Computed values

crystal & system & method & remark & change in work function on coating [eV] \\
\hline
bare Cu(111) surface & ordered monolayer of the phosphonic acid C6H6F9O3P (R-PO(OH)2 → RPO3H* + ½ H2, R = 1H,1H,2H,2H-perfluorohexyl), 3.64 molecules per nm², 2 per cell & optB88-vdW on rev-vdW-DF2 geometries & this kind of calculation missed its lab check; such changes were mostly too negative; noisy by about 0.05 eV & 0.48 \\